La on Al's site in a stack of amorphous Al2O3 between TiN(001) electrodes with 5.2 more O per nm², 6.3 Å from the electrode's outer plane at interface 1, in the amorphous Al2O3, at a site bonded to 6 O, 8.6×10¹³ per cm² by r²SCAN (remark: one site in one model) → charge state adopted at the electrode's Fermi energy 0.00 e, defect-to-electrode electron transfer (Bader charge analysis) 0.09, Bader charge of the La atom 2.09 e, shortest bond length of the La atom, to O 2.220 angstrom